Computed values

RPBE on rescaled r²SCAN geometries run on cubic NZr (space group #225), free-standing 1.15 nm thick (100) film, 5-atomic-layer-thick film (remark: not checked against measurements) finished: energy ΔE above the bulk crystalline phase (T = 0 K) = 0.155 eV per atom, excess energy normalized by the nominal surface area at 0 K = 1.17 J/m²
RPBE on rescaled r²SCAN geometries run on orthorhombic NiSi (space group #62), free-standing 1.07 nm diameter [001] nanowire, 42 atoms per unit cell, composition Ni21Si21 (remark: not checked against measurements; partly reconstructed from the ideal cut) finished: energy ΔE above the bulk crystalline phase (T = 0 K) = 0.471 eV per atom, excess energy normalized by the nominal surface area at 0 K = 1.64 J/m²
RPBE on rescaled r²SCAN geometries run on cubic Au (space group #225), free-standing 1.24 nm thick (100) film, 6-atomic-layer-thick film (remark: not checked against measurements) finished: energy ΔE above the bulk crystalline phase (T = 0 K) = 0.120 eV per atom, excess energy normalized by the nominal surface area at 0 K = 0.65 J/m²
RPBE on rescaled r²SCAN geometries run on Al3Ti (space group I4/mmm), free-standing 0.61 nm diameter [001] nanowire, D022 structure, 16 atoms per repeat, as Al12Ti4 (remark: not checked against measurements; partly reconstructed from the ideal cut) finished: energy ΔE above the bulk crystalline phase (T = 0 K) = 1.077 eV per atom, excess energy normalized by the nominal surface area at 0 K = 1.64 J/m²